First-principles data

We ran PBE on Li2BeSiO4 [Pc] (remark: doubtful: it includes the strain energy of another functional's geometry) and found that its E_f is -2.56 eV atom⁻¹.
When h-BN is calculated with rev-vdW-DF2, the bulk modulus B0 is 136 GPa. When BN (P63/mmc) is measured, the bulk modulus is 36.5 GPa (hexagonal).
We ran HSE06@PBE on a sheet of MoSeTe (+1.5% in-plane uniaxial strain perpendicular to the shortest lattice vector, other dimensions fixed) and found that its calculated band gap is 1.64 eV.
When Ti4Ir7Ge6 [Im-3m, no. 229] (lattice parameters set to Ti4Co7Ge6 values) is calculated with PW91, the DOS near EF (about ±0.4 eV) is 0.458 states/eV per atom.
When In2YAlN4 [P3m1] is calculated with PBE, the effective mass of electrons is 0.13 m0.
When ZnGa2S4 [I-4] (on the lattice of ZnGa2Se4) is calculated with PBEsol (remark: doubtful), the hole eff. mass (directional harmonic avg.) is 0.555 m0.
We ran LDA on Ni6GaSi [P4/mmm, no. 123] (+2% uniaxial strain parallel to [110]) and found that its DOS near EF (about ±0.2 eV) is 0.925 states/eV per atom, its energy relative to the unstrained structure is 3.094 meV atom⁻¹ and its uniaxial stress (tension positive) is 4.700 GPa.
We ran WC on ordered Si2.5Ge0.5N4 [Cc, no. 9] and found that its calculated band gap is 4.24 eV.
We ran HSE06@PBE on KHF2 [I4/mcm] (+2.4% biaxial strain in the (110) plane, other dimensions held) and found that its calculated band gap is 9.52 eV.
We ran PBEsol on InAlPSb [R3m, no. 160] (+1% (0001) biaxial strain) (remark: without LO-TO splitting) and found that its top zone-centre optical mode is 408 cm^-1.
We ran RPBE on TiIr2NbO8 [Cmmm] and found that its DOS near EF (about ±0.4 eV) is 0.342 states/eV per atom.
When Co3IrSi8 [C2/m, no. 12] is calculated with GFN1-xTB (tight binding), the cell volume per atom is 14.4 Å³ per atom.
We ran PBE on NaLiTa2S6 [R3, no. 146] (remark: without LO-TO splitting) and found that its top zone-centre optical mode is 454 cm^-1.
When BaSrZr2O6 [Fm-3m, no. 225] is calculated with PBEsol, the VRH shear modulus G is 96.55 GPa, the VRH Young's modulus is 242.2 GPa, the C11 is 334.0 GPa, the C12 is 79.06 GPa and the C44 is 80.09 GPa.
We ran PBE+D3(BJ) on GeSi3C3Sn [P3m1, no. 156] (+1% uniaxial strain parallel to [1-100]) and found that its DOS near EF (about ±0.2 eV) is 0.143 states/eV per atom, its energy relative to the unstrained structure is 0.605 meV atom⁻¹ and its uniaxial stress (tension positive) is 1.574 GPa.
We ran r2SCAN+SOC on σ-Ta2Al and found that its DOS near EF (about ±0.4 eV) is 0.584 states/eV per atom.